1. Cs<sub>2</sub>YbCl<sub>4</sub> [I4/mmm], at 1.5 GPa: M06-HF (remark: 4f levels left out) computed lowest direct bandgap 10.93 eV
2. Bi2Se2Te [Immm]: TM (remark: doubtful: it includes the strain energy of another functional's geometry) energy relative to the R-3m phase 66.66 meV atom⁻¹
3. Pd2AuAl3 [P4/mmm]: PET-OMat-S (machine-learned potential) (remark: without LO-TO splitting) highest phonon wavenumber at q = 0 (without LO–TO splitting) 294 cm^-1
4. Sr<sub>2</sub>Ag [Pnnm]: PBEsol (remark: without LO-TO splitting) highest phonon wavenumber at q = 0 (without LO–TO splitting) 128 cm^-1
5. K<sub>4</sub>InI<sub>4</sub>Br [Cm]: r2SCAN cell volume per atom 42.6 Å³/atom
6. YBaCuFeO<sub>5</sub> [P4mm]: HSE06 (remark: not the ground state) highest spin moment of any atom 3.970 μB
7. CH<sub>5</sub>NO<sub>2</sub> [Pc], at 3 GPa: r2SCAN+D3(BJ) cell volume per atom 7.4 Å³/atom
8. TaPTe [C2/m]: vdW-DF-C09 D(E) averaged from about 0.4 eV below to about 0.4 eV above E<sub>F</sub> 0.440 states/eV per atom
9. BaAu<sub>2</sub>P<sub>4</sub> [I4/mmm]: rMS-RPBEl D(E) averaged from about 0.2 eV below to about 0.2 eV above E<sub>F</sub> 0.329 states/eV per atom
10. RuRh<sub>4</sub>Ga<sub>5</sub> [P4/mmm]: LDA computed E<sub>g</sub> 0.00 eV
11. V<sub>4</sub>GaSnC<sub>2</sub> [P-6m2]: HSE06 formation enthalpy -0.51 eV/atom
12. Ga<sub>2</sub>B<sub>3</sub>P<sub>5</sub> [Imm2]: HSE06 computed E<sub>g</sub> 0.88 eV
13. Pd3Si2 [R-3m]: SevenNet-l3i5 (machine-learned potential) Hill-averaged shear modulus G<sub>H</sub> 27.67 GPa, Hill-averaged Young's modulus 77.48 GPa, elastic stiffness coefficient c<sub>11</sub> 132.2 GPa, elastic stiffness coefficient c<sub>12</sub> 95.75 GPa, elastic stiffness coefficient c<sub>13</sub> 142.0 GPa, elastic stiffness coefficient c<sub>33</sub> 321.8 GPa
14. Zr<sub>2</sub>Ti<sub>2</sub>SnSb [I4mm]: r2SCAN density ρ 6.920 g/cm^3, mean NN distance 2.865 Å, unit cell dimension a 3.985 Å, cell length c 15.68 Å, mean distance between the tin site and the 9 closest atoms 2.898 Å
15. Ni<sub>2</sub>CuAgC<sub>8</sub>N<sub>8</sub> [Amm2]: CAM-B3LYP highest spin moment of any atom 0.755 μB
16. NiSn2 [Fm-3m]: LDA formation enthalpy -0.24 eV/atom
17. TaWMo<sub>2</sub> [Cmmm]: r2SCAN+D3(BJ)-ATM D(E) averaged from about 0.2 eV below to about 0.2 eV above E<sub>F</sub> 0.398 states/eV per atom, average v<sub>F</sub> 7.627 10⁵ m/s
18. SnSiP<sub>2</sub> [I-42d]: HSE06 D(E) averaged from about 0.2 eV below to about 0.2 eV above E<sub>F</sub> 0.041 states/eV per atom
19. Zr<sub>4</sub>RuCu [Cmmm], +0.5% biaxial strain in the (100) plane: HSE06 (remark: without LO-TO splitting) highest phonon wavenumber at q = 0 (without LO–TO splitting) 233 cm^-1
20. Lu<sub>2</sub>ZrRh [P4/mmm]: PBEsol formation enthalpy -0.40 eV/atom
21. Sc<sub>6</sub>InBi<sub>2</sub>S<sub>3</sub> [C2/m]: r2SCAN+rVV10 cell volume per atom 21.2 Å³/atom
22. Pb<sub>2</sub>TeBrCl [C2/m]: LDA (VWN) (remark: doubtful: it includes the strain energy of another functional's geometry) mixing energy relative to Pb<sub>2</sub>TeBr<sub>2</sub> and Pb<sub>2</sub>TeCl<sub>2</sub> in the R-3m structure 1.483 meV atom⁻¹
23. Pb2MgS3 [P-3m1]: PBEsol (remark: doubtful) ε(0) 56.7
24. Au<sub>2</sub>InO<sub>4</sub> [I4<sub>1</sub>/a]: SevenNet-0 (machine-learned potential) (remark: doubtful: the cell is unstable against strain in DFT) elastic stiffness coefficient c<sub>44</sub> 34.15 GPa, Poisson's ratio (Voigt–Reuss–Hill average) 0.349, polycrystalline longitudinal sound velocity 4.127 km/s, speed of sound (shear waves, polycrystal) 1.990 km/s, Debye temperature Θ<sub>D</sub> from the average sound velocity 285.2 K